First-principles data

With r2SCAN+rVV10, we obtain for a surface Mo atom (bonded to 10 Mo, and to F of the adsorbate; level with the adsorbate-free surface's top heavy atom; one of 8 alike) beside the adsorbed product of the step WF5* → WF4* + F* (earlier: WF6 dissociates at its bond to F) on adsorbate-free Mo(110) (coverage 0.89 per nm²) (remark: the product may have lower forms) a shortest Mo-Mo bond distance of 2.55 angstrom, a largest bonded Mo–Mo distance of 3.19 angstrom and a surface–adsorbate Mo–F bond length of 2.10 angstrom.